r2SCAN+rVV10 predicts that Ag adsorbed on free-standing single-layer InSe (remark: not checked against measurements) has a formation energy of the neutral defect relative to bulk fcc Ag of 2.23 eV. HSE06 gives Hf on Mo's site beside O on S's site in free-standing monolayer 2H-MoS2 (remark: not checked against measurements) a formation energy when neutral (from hcp Hf, O2 gas, bcc Mo and α-S) of -1.66 eV. HSE06 predicts that F_ad on the S-terminated surface of free-standing monolayer WSSe (Janus 2H) (remark: not checked against measurements) has a ΔH_f(q = 0) vs F2 gas of -0.24 eV. r2SCAN+rVV10 gives OH incorporated substitutionally on the tellurium sublattice of a free-standing GaTe monolayer (remark: a lower bound, as the guest's own compounds aren't counted; not checked against measurements) a formation energy of the neutral defect under Ga-rich conditions, with O from O2 gas and H from H2 gas of -1.66 eV and a formation energy of the neutral defect under Te-rich conditions, with O from O2 gas and H from H2 gas of -0.95 eV. HSE06 gives C on an outer site of N in free-standing monolayer MoSi2N4 (remark: depends on the cell's size; not checked against measurements) a formation energy when neutral (from graphite and N2 gas) of 3.74 eV. r2SCAN+rVV10 gives W-for-Te substitution in a freestanding 2H-phase MoTe2 monolayer (remark: not checked against measurements) a ΔH_f of the neutral defect vs. bcc W and solid Te of 4.83 eV. rev-vdW-DF2 gives Ni_W + H adatom pair in a suspended 2H-WSe2 monolayer (remark: a lower bound, as the guest's own compounds aren't counted; not checked against measurements) a formation energy when neutral (W-rich, with Ni from fcc Ni and H from H2 gas) of 3.18 eV and a formation energy when neutral (Se-rich, with Ni from fcc Ni and H from H2 gas) of 1.70 eV. rev-vdW-DF2 gives NO on P's site in free-standing monolayer phosphorene (remark: not checked against measurements) a formation energy when neutral (from N2 gas, O2 gas and black P) of -1.92 eV and a neutral-defect formation energy (μ_P from the host monolayer, other species from elemental references) of -1.82 eV.